DFT results

Calculations on Sb2S5 (space group Fdd2) with evGW0@r2SCAN yield a calculated minimum vertical band gap of 3.686 eV.

With hybrid DFT (HSE06), we obtain for GaAl3P3Sb (space group Cm) (at 1 GPa) a calculated minimum vertical band gap of 1.057 eV.

With hybrid DFT (HSE06), we obtain for Zr3Pt4As4 (space group I-42m) a calculated minimum vertical band gap of 1.011 eV.

Calculations on smithsonite (ZnCO3) (space group R-3c) (-3% biaxial strain in the (11-20) plane) with DFT (r2SCAN) yield a calculated minimum vertical band gap of 5.343 eV.